Calculated properties

Task: estimate the TPSS result for a neutral missing Ge atom (VGe) (site 1 of 4) in ordered Ge0.8Si0.2 (space group C2/m, no. 12) (30-atom cell) (remark: doubtful).
Answer: total spin moment ms of the cell 0.250 μ_B and highest spin magnetic moment among all atomic sites 0.040 μ_B

Q: What does r²SCAN give for a neutral missing Cd atom (VCd) (site 2 of 2) in ordered CdSn0.5Ge0.5O3 (space group R3, no. 146) (40-atom cell)?
A: The total spin moment ms of the cell is 1.993 μ_B and the highest spin magnetic moment among all atomic sites is 0.256 μ_B.

Q: What does GGA-PBEsol give for a neutral missing Si atom (VSi) (site 3 of 5) in ordered Ge0.5Si2.5N4 (space group Pm, no. 6) (28-atom cell) (remark: doubtful: the moment doesn't fit the electron count, so bands are partly filled on this k-mesh)?
A: The total spin moment ms of the cell is 3.825 μ_B and the highest spin magnetic moment among all atomic sites is 0.624 μ_B.

Task: estimate the optB88-vdW result for a Cd-for-Li substitution (CdLi) in Li6CaCl8 (space group Fm-3m, no. 225) (1 in 12) (remark: doubtful).
Answer: total spin moment ms of the cell 0.102 μ_B and highest spin magnetic moment among all atomic sites 0.053 μ_B

Task: estimate the GGA-PBEsol result for a neutral missing Mn atom (VMn) in Li2MnF4 (space group Cmmm, no. 65) (28-atom cell).
Answer: total spin moment ms of the cell 13 μ_B and highest spin magnetic moment among all atomic sites 4.134 μ_B

Q: What does r²SCAN give for a neutral missing Hf atom (VHf) in rutile HfO2 (24-atom cell)?
A: The total spin moment ms of the cell is 4.001 μ_B and the highest spin magnetic moment among all atomic sites is 0.674 μ_B.

Task: estimate the GGA-PBE result for neutral antisite Ta on the Sc sublattice (TaSc) in ScTaO4 (space group I4_1md, no. 109) (36-atom cell) (remark: doubtful: the moment doesn't fit the electron count, so bands are partly filled on this k-mesh).
Answer: total spin moment ms of the cell 1.685 μ_B and highest spin magnetic moment among all atomic sites 0.380 μ_B

Task: estimate the r²SCAN result for Cd substituting for Tl (next to 1 As and 3 P) in TlAlPAs (space group R3m) (1 in 8) (remark: doubtful).
Answer: total spin moment ms of the cell 0.378 μ_B and highest spin magnetic moment among all atomic sites 0.037 μ_B

Q: What does LDA give for a Ge-for-Ga substitution (GeGa) (site 2 of 3) in ordered Ga1.5Al0.5O3 (space group R3, no. 146) (16.7% Ge) (remark: doubtful: the moment doesn't fit the electron count, so bands are partly filled on this k-mesh)?
A: The total spin moment ms of the cell is 0.727 μ_B and the highest spin magnetic moment among all atomic sites is 0.411 μ_B.

Q: What does PBE+D3(BJ) give for a Zn-for-Ga substitution (ZnGa) in 2H β-GaSe (1 in 16) (remark: doubtful: the moment doesn't fit the electron count, so bands are partly filled on this k-mesh)?
A: The total spin moment ms of the cell is 0.539 μ_B and the highest spin magnetic moment among all atomic sites is 0.037 μ_B.

Task: estimate the r²SCAN result for Te substituting for P in Al3NPAs (space group P3m1) (1 in 4) (remark: doubtful).
Answer: total spin moment ms of the cell 0.081 μ_B and highest spin magnetic moment among all atomic sites 0.012 μ_B

Q: What does PBE+D3(BJ) give for a Ga-for-Zn substitution (GaZn) in ordered Mg0.25Zn0.75Te (space group P-43m, no. 215) (8.33% Ga) (remark: doubtful)?
A: The total spin moment ms of the cell is 0.490 μ_B and the highest spin magnetic moment among all atomic sites is 0.119 μ_B.